Calculated properties

low-cristobalite SiO2(101) with 4.9 Si–CH3 per square nanometre, etch step (*O)3Si(CH3) + HF(g) + H2O(g) → (*O)3SiF + CH4(g) + H2O(g) (HF replacing CH3, with H2O as the proton's relay), 1.63 nm² cell
functional: transition-state theory on HSE06-D3(BJ)//r2SCAN+rVV10
remark: r2SCAN+rVV10 missed its lab check on barriers
base-10 logarithm of the first-order rate constant in s⁻¹ for reaction of the adsorbed reactant at 25 °C: -24.5
base-10 logarithm of the first-order rate constant in s⁻¹ for reaction of the adsorbed reactant at 250 °C: -9.3
base-10 logarithm of the first-order rate constant in s⁻¹ for reaction of the adsorbed reactant at 600 °C: -1.2